Simulation summary

We ran HSE06 (relaxed in HSE06) + transition-state theory with r²SCAN prefactors on interstitial H in amorphous In-Ga oxide (In:Ga = 1:1) (mean over samples) (remark: a learned potential made the glass; the activation energy is too high, to judge by measurements) and found that its lg(D / cm² s⁻¹) at 100 °C for q = +1 is -19.5 and its lg(D / cm² s⁻¹) at 200 °C for q = +1 is -15.6.
We ran HSE06 + transition-state theory with r²SCAN prefactors on hydrogen interstitial in low-density a-InGaZnO₄ with a density of 4.75 g cm⁻³ (structure 7, 168 atoms per cell) (remark: a learned potential made the glass; the activation energy is too high, to judge by measurements) and found that its lg(D / cm² s⁻¹) at 100 °C for q = +1 is -19.5, its lg(D / cm² s⁻¹) at 200 °C for q = +1 is -15.8, its lg(D / cm² s⁻¹) at 300 °C for q = +1 is -13.4 and its lg(D / cm² s⁻¹) at 400 °C for q = +1 is -11.7.
When interstitial H in amorphous In-Ga oxide (In:Ga = 1:2) (mean over samples) is calculated with HSE06 + transition-state theory with r²SCAN prefactors (remark: a learned potential made the glass; the activation energy is too high, to judge by measurements), the log10 D (cm²/s) at 100 °C, EF at the CBM, with trapping in charge state -1 is -18.9 and the log10 D (cm²/s) at 200 °C, EF at the CBM, with trapping in charge state -1 is -15.2.
We ran DD-PBE0 + transition-state theory with r²SCAN prefactors on interstitial H in amorphous Ga-Zn-O with an Ga/Zn atomic ratio of 2/1 (average over samples) (remark: a learned potential made the glass; the activation energy is too high, to judge by measurements) and found that its lg(D / cm² s⁻¹) at 100 °C for q = +1 is -17.9 and its lg(D / cm² s⁻¹) at 200 °C for q = +1 is -14.4.
We ran HISS + transition-state theory with r²SCAN prefactors on a-In-Ga-Mg-O (In:Ga:Mg = 1:1:1) containing an H_i defect (structure 2, 154 atoms per cell) (remark: a learned potential made the glass; the activation energy is too high, to judge by measurements on In-Ga-Zn oxides) and found that its log10 D (cm²/s) at 100 °C, EF at the CBM, with trapping in charge state -1 is -18.3, its log10 D (cm²/s) at 200 °C, EF at the CBM, with trapping in charge state -1 is -14.7, its log10 D (cm²/s) at 300 °C, EF at the CBM, with trapping in charge state -1 is -12.4 and its log10 D (cm²/s) at 400 °C, EF at the CBM, with trapping in charge state -1 is -10.8.